DFT results

Formula  Symmetry  Case  Theory  Defect formation energy [eV]
rhombohedral Ag3 O4 Si1  R3c  V$_{\mathrm{O}}$ (q = 0) center, oxygen-rich environment  r2SCAN meta-GGA  1.35
tetragonal Pa1 Pt8  I4/mmm  V$_{\mathrm{Pt}}$ (q = 0) center, platinum-rich environment  r2SCAN meta-GGA  0.70
rhombohedral Mg3 Ni4 O24 Sc1 Ti8  R3  V$_{\mathrm{O}}$ (q = 0) center, oxygen-rich environment  r2SCAN meta-GGA  5.74
tetragonal Ca1 Gd5 N8 Sm2  I4/mmm  V$_{\mathrm{N}}$ (q = 0) center, nitrogen-rich environment  r2SCAN meta-GGA  0.35
Bi2MgTe4  Fd-3m  neutral Mg vacancy, Mg-rich  r2SCAN+rVV10  2.95
triclinic Al1 O4 V1  P$\bar{1}$  Va$_{\mathrm{O}}$ (q = 0) center, oxygen-rich environment  r2SCAN+U  3.86
ScTiN2  I41/amd  neutral N vacancy, N-rich  r2SCAN meta-GGA  3.67
orthorhombic Mn1 O4 Ti2  Pnnm  V$_{\mathrm{O}}$ (q = 0) center, oxygen-rich environment  r2SCAN meta-GGA  5.22
monoclinic Ge23 Hf6 Nb43  Pm  V$_{\mathrm{Nb}}$ (q = 0) center, niobium-rich environment  r2SCAN meta-GGA  0.07
orthorhombic Ir2 Nd2 O7  Imm2  V$_{\mathrm{O}}$ (q = 0) center, oxygen-rich environment  r2SCAN meta-GGA  3.47
rhombohedral N4 Ti3 Zn1  R3m  V$_{\mathrm{Zn}}$ (q = 0) center, zinc-rich environment  r2SCAN meta-GGA  0.37
Hf2CN  R-3m  neutral Hf vacancy, Hf-rich  r2SCAN meta-GGA  4.64